DFT results

## magnesium nickel tantalum oxide Mg2NiTa2O8 (C2/c)
r2SCAN+U, quasi-harmonic to first order results
mean linear thermal expansion at 300 K by r2SCAN+U: 7.4 10⁻⁶/K
mean linear thermal expansion from 300 to 1000 K by r2SCAN+U: 8.9 10⁻⁶/K
mean Grüneisen parameter at 300 K by r2SCAN+U: 1.217
thermal pressure coefficient at 300 K by r2SCAN+U: 3.40 MPa/K

## titanium vanadium oxide Ti2VO4 (C2/m)
r2SCAN+U, quasi-harmonic to first order results
mean linear thermal expansion at 300 K by r2SCAN+U: 5.9 10⁻⁶/K
mean linear thermal expansion from 300 to 1000 K by r2SCAN+U: 7.3 10⁻⁶/K
mean Grüneisen parameter at 300 K by r2SCAN+U: 0.86
thermal pressure coefficient at 300 K by r2SCAN+U: 2.42 MPa/K